First-principles data

1. NbPtTe4 (space group P2/m): r2SCAN+rVV10 (remark: doubtful: it includes the strain energy of another functional's geometry) E_form -0.33 eV per atom
2. La2PdCuSi4 (space group Amm2): HSE06 (remark: doubtful: it includes the strain energy of another functional's geometry) E_form -0.82 eV per atom
3. Cu4P3Te4 (space group P-1): r²SCAN E_form -0.07 eV per atom
4. MgHf2C (space group R3m): r2SCAN+rVV10 E_form -0.55 eV per atom